Computed values

Calculations on La2Ir4GaSi3 in P-4m2 with r2SCAN yield a stiffness coefficient c11 of 234 GPa, a stiffness coefficient c12 of 154 GPa, a stiffness coefficient c13 of 129 GPa, a stiffness coefficient c33 of 252 GPa, a stiffness coefficient c44 of 74.0 GPa and a stiffness coefficient c66 of 52.7 GPa.
With r2SCAN, we obtain for Al6TaHf in P4/mmm, No. 123 a stiffness coefficient c11 of 239 GPa, a stiffness coefficient c12 of 97.9 GPa, a stiffness coefficient c13 of 53.0 GPa, a stiffness coefficient c33 of 264 GPa, a stiffness coefficient c44 of 112 GPa and a stiffness coefficient c66 of 146 GPa.
Calculations on Sr2P2S6·10H2O in P-1, No. 2 with r2SCAN+rVV10 yield a stiffness coefficient c44 of 7.9 GPa, a stiffness coefficient c55 of 9.2 GPa, a stiffness coefficient c66 of 11.7 GPa, a stiffness coefficient c14 of 0.5 GPa, a stiffness coefficient c15 of -0.8 GPa and a stiffness coefficient c16 of -3.7 GPa.
With r2SCAN, we obtain for Mg5GaSn in P4/mmm a stiffness coefficient c11 of 89.7 GPa, a stiffness coefficient c12 of 16.5 GPa, a stiffness coefficient c13 of 35.6 GPa, a stiffness coefficient c33 of 72.4 GPa, a stiffness coefficient c44 of 23.1 GPa and a stiffness coefficient c66 of 19.1 GPa.
With r2SCAN+rVV10, we obtain for C8H2O4Cl4 in P2_1/c, No. 14 a stiffness coefficient c46 of -6.4 GPa.
With r2SCAN, we obtain for GaInRh2 in P4/mmm, No. 123 a stiffness coefficient c11 of 308 GPa, a stiffness coefficient c12 of 103 GPa, a stiffness coefficient c13 of 157 GPa, a stiffness coefficient c33 of 242 GPa, a stiffness coefficient c44 of 84.8 GPa and a stiffness coefficient c66 of 72.5 GPa.
With r2SCAN+rVV10, we obtain for C10H10BrNS in P-1 a stiffness coefficient c24 of 1.8 GPa, a stiffness coefficient c25 of -0.5 GPa, a stiffness coefficient c26 of 3.3 GPa, a stiffness coefficient c34 of 0.7 GPa, a stiffness coefficient c35 of 0.3 GPa and a stiffness coefficient c36 of 0.5 GPa.
With r2SCAN, we obtain for IrBaF6 in R-3, No. 148 a stiffness coefficient c11 of 76.7 GPa, a stiffness coefficient c12 of 22.0 GPa, a stiffness coefficient c13 of 22.3 GPa, a stiffness coefficient c33 of 108 GPa, a stiffness coefficient c44 of 19.1 GPa and a stiffness coefficient c14 of -1.9 GPa.